We ran a mean-field microkinetic model on optB88-vdW//rev-vdW-DF2 (worse than guessing on published processes) on thermally driven ALD of RuAl on (100)-oriented, Al-terminated RuAl with RuCl4 pulsed first, Al(N(CH3)2)3 second and H2 third (doses: 10 Pa for 2 s then 100 Pa for 10 s then 100 Pa for 10 s, with 5 s purges) (remark: this model missed its lab check; growth from the precursor alone may be false; unlimited, CVD-like growth from an endless supply of gas, off the film's composition; the amount may depend on the film's assumed reach; the co-reactant alone keeps depositing its own metal) and found that its net Al loading per cycle at T = 400 °C is 2700 atoms/nm² and its net Ru loading per cycle at T = 400 °C is 16 atoms/nm². When CoAl-on-CoAl(110) ALD (thermal, Al/Co-terminated starting surface, CoCl2 → Al(N(CH3)2)3 → H2) (doses: 10 Pa for 2 s then 100 Pa for 10 s then 100 Pa for 10 s, with 5 s purges) is calculated with a mean-field microkinetic model on r²SCAN+rVV10//rev-vdW-DF2 (worse than guessing on published processes) (remark: this model missed its lab check; growth from the precursor alone may be false; the slab's lower magnetic state isn't used; unlimited, CVD-like growth from an endless supply of gas; the amount may depend on the film's assumed reach), the net Al loading per cycle at T = 300 °C is 40 atoms/nm² and the net Co loading per cycle at T = 300 °C is 40 atoms/nm². When thermal ALD of NiAl on Al/Ni-terminated NiAl(110) from Ni(tmeda)Cl2, then Al(CH3)2Cl, then H2 (doses: 10 Pa for 2 s then 100 Pa for 10 s then 100 Pa for 10 s, with 5 s purges, tmeda: tetramethylethylenediamine) is calculated with a mean-field microkinetic model on r²SCAN+rVV10//rev-vdW-DF2 (worse than guessing on published processes) (remark: this model missed its lab check; the model has no sink for the precursor's carbon, so any that stays limits growth; the precursor may be bound too weakly, as this method favours another spin; no growth of NiAl, with solid C favoured; that may be false, as this functional puts deposition too far uphill; not yet steady), the net Al loading per cycle at T = 100 °C is 0.00 atoms/nm² and the net Ni loading per cycle at T = 100 °C is 0.11 atoms/nm². When thermal ALD of Al3Ti on Al-terminated Al3Ti(110) from TiCl4, then Al(CH3)3 (doses: 10 Pa for 2 s then 100 Pa for 10 s, with 5 s purges) is calculated with a mean-field microkinetic model on RPBE//rev-vdW-DF2 (worse than guessing on published processes) (remark: this model missed its lab check; saturation is unsure, as dense layers rebuild the surface; no growth of Al3Ti, with solid C favoured; that may be false, as this functional puts deposition too far uphill; the co-reactant alone keeps depositing its own metal; not yet steady), the net Al loading per cycle at T = 300 °C is 0.32 atoms/nm² and the net Ti loading per cycle at T = 300 °C is 0.00 atoms/nm².